Computed values

shorted metal-ferroelectric-metal structure of Pca2_1 ZrO2(001) with Ti-terminated TiN(111) as top and bottom electrodes, 8 cation planes thick, rock-salt TiN strained to fit the film, abrupt single-domain model, polarization counted from cubic fluorite, with 1/2 O removed and 1/2 F added for each outermost cation at its top interface, polarized away from the top interface / r2SCAN+rVV10 (remark: not checked against measurements; a band edge is near the Fermi level in r2SCAN+rVV10, so carriers may spill into the film) / out-of-plane zero-field polarization of the structure in the film's middle (counted from cubic fluorite): 47.5 μC/cm² / electric displacement field in the film's middle: 46.1 μC/cm²
w-Al0.67Sc0.33N(0001) capacitor (Mo(110) electrodes, shorted, V = 0), 8 cation planes thick, ordered alloy with zigzag chains of the rarer cation, bcc Mo strained to fit the film, abrupt single-domain model, with 1/3 H added for each outermost cation at its top interface, polarized toward the top interface / r2SCAN+rVV10 (remark: not checked against measurements) / out-of-plane zero-field polarization of the structure in the film's middle (counted from the layered hexagonal structure): 109.0 μC/cm² / electric displacement field in the film's middle: 109.9 μC/cm² / out-of-plane strain in the film's middle (relative to the bulk at the same in-plane lattice): 0.4 % / mean out-of-plane polar cation-anion offset in the bulk: 0.50 Å
a shorted capacitor of polar (Pca21) Hf0.5Zr0.5O2 (111) between Pt(111) electrodes, 6 cation planes thick, ordered alloy, fcc Pt strained to fit the film, abrupt single-domain model, polarization counted from cubic fluorite, with Ta in place of all the outermost cations and 1/2 O added for each outermost cation at its top interface, polarized away from the top interface / r2SCAN+rVV10 (remark: not checked against measurements; an electrode reconstructed) / out-of-plane zero-field polarization of the structure in the film's middle (counted from cubic fluorite): 36.2 μC/cm² / electric displacement field in the film's middle: 38.1 μC/cm² / out-of-plane strain in the film's middle (relative to the bulk at the same in-plane lattice): 0.2 %
a shorted capacitor of polar (Pca21) Hf0.5Zr0.5O2 (001) on Ti-ended TiN(111) and under Al(111), 8 cation planes thick, ordered alloy, rock-salt TiN and fcc Al strained to fit the film, abrupt single-domain model, polarization counted from cubic fluorite, polarized toward the top interface / r2SCAN+rVV10 (remark: not checked against measurements; the top electrode is strained by up to 6.9%; an electrode reconstructed) / out-of-plane zero-field polarization of the structure in the film's middle (counted from cubic fluorite): 61.1 μC/cm² / electric displacement field in the film's middle: 63.0 μC/cm² / out-of-plane strain in the film's middle (relative to the bulk at the same in-plane lattice): -0.4 %